Ni17Y2 (No. 166) by r2SCAN, from the Fermi surface → mean plasma frequency 3.14 eV